Simulation summary

Compound, Case, Theory, Remark, Energy of the transition state with respect to the neutral site plus free H2O [eV]
a regular Si-O bond near the interface of HfO2/SiO2 on Si(110), "1.0 Å into the amorphous SiO2 from interface 1, the upper (110) face of Si against SiO2, total charge 0, reaction: among the atoms of Si-O + H2O, a step that breaks O-H and forms O-H, O-Hf and Si-O", DFT-HSE06, one path at one site in one model; a more direct path may be much lower; an end point may not be fully relaxed; may include a change elsewhere in the stack; not checked against measurements, 1.09